DFT results

compound, method, remark, activation barrier from the adsorbed reactant [eV]
the reaction Al(N(CH3)2)Cl* → Al(N(CH3)2)* + Cl* on Al-terminated θ-CuAl2(001), RPBE//rev-vdW-DF2, the surface itself rearranges, 0.95